First-principles data

a learned potential (on structures that it relaxed and DFT didn't) predicts that Y₅Si₃ (space group P6₃/mcm) (ion: Y, by: vacancy, directions: 1) has a migration barrier for Y by vacancies along the easiest path, by a learned potential of 1.31 eV.